{"compound": "B₂TeS₂", "space_group": "P2/m, #10", "method": "r2SCAN+rVV10", "magnetic moment per atom [Bohr magnetons per atom]": 0.00}